HSEsol gives orthorhombic Ba1 I1 O2 Sc1 (space group Cmcm, #63) a computed direct band gap of 4.069 eV.
DFT (LDA) gives tetragonal In1 N5 Sc4 (space group I4/m, #87) a computed direct band gap of 1.425 eV.
PBE+D4 predicts that orthorhombic As1 Ga2 In1 P2 (space group Imm2, #44) has a computed direct band gap of 0.435 eV.
DFT-PBE gives the (101̄0) face of 2H-LiNbS₂ (5.8 Å film) a computed direct band gap of 0.355 eV.
DFT-HSE06 gives rhombohedral Be2 I1 P1 (space group R3m, #160) a computed direct band gap of 3.257 eV.
DFT-PBE predicts that the (101̄0) face of wurtzite aluminium arsenide (6.9 Å film) has a computed direct band gap of 1.798 eV. Measurements on bulk AlAs (zinc blende, F-43m) find a smallest direct gap of 3.03 eV (300 K).
DFT-HSE06 gives rocksalt lead monoselenide (space group Fm3̄m, #225) a computed direct band gap of 0.892 eV. In the lab, it shows a smallest direct gap of 0.29 eV (rocksalt, 300 K).
HSEsol gives the (111) face of elemental silicon (Si) (9.4 Å film, hydrogen-capped) a computed direct band gap of 2.517 eV. Experiment gives bulk Si (Fd-3m) a smallest direct gap of 3.4 eV (298 K, at Γ).